Crystal & Space group & Case & Method & RMS displacement of O along one axis at 0 K (r2SCAN) [angstrom] & RMS displacement of O along one axis at 298 K (r2SCAN) [angstrom] \\
\hline
Gd2MgPtO6 & P21/c, No. 14 & element: O & harmonic phonons (r²SCAN, with PBEsol's Born charges) & 0.0545 & 0.078 \\